Calculated properties

Within r2SCAN+rVV10, the reaction O-H* + Ru(chd)(CO)3 → O-Ru(CO)3(chd·H)* (Ru(chd)(CO)3 = tricarbonyl(1,3-cyclohexadiene)ruthenium) at a full inhibitor layer of butylphosphonic acid (bound by BuPO3H2 + OH* → PC4H10O3* + H2O; 0.7 per nm²) on methylated amorphous SiO₂ with 2.8 Si-CH₃/nm² and 1.4 OH/nm² (model of SiOCH) (1.45 nm² cell) (remark: not checked against measurements; one patch of a glass that a learned potential made; the slab may have a lower form) is found to have a reaction energy (from the separated reactants to the adsorbed products) of 1.63 eV. Within rev-vdW-DF2//r2SCAN+rVV10, the reaction Hf(NEtMe)4 → C12H31HfN4* + H* (by C-H scission; Hf(NEtMe)4 = tetrakis(ethylmethylamido)hafnium) at a full inhibitor layer of (dimethylamino)trimethylsilane (bound by SiMe3(NMe2) → SiC5H14N* + ½ H2; 1.9 per nm²), less one molecule per cell, on clean (0001) surface of ruthenium (1.57 nm² cell) (remark: not checked against measurements; the inhibitors move aside, over an unknown barrier) is found to have a reaction energy (from the separated reactants to the adsorbed products) of -2.53 eV. the reaction CCHCHC* + O* → CCHCC* + OH* on Mo(110) was studied in rev-vdW-DF2 (remark: not checked against measurements), where its reaction energy (each species adsorbed separately) equals 1.10 eV. Within rev-vdW-DF2, the decomposition of surface-bound SiHCl₂ to surface-bound SiHCl and chlorine adatom on Rh(111) (remark: not checked against measurements) is found to have a reaction energy (each species adsorbed separately) of -0.65 eV. the reaction W(N(CH3)2)* + O* → W(CH3NCH2)* + OH* on W(110) was studied in optB88-vdW//rev-vdW-DF2 (remark: this method puts whole depositions too far uphill), where its reaction energy (each species adsorbed separately) equals 0.69 eV.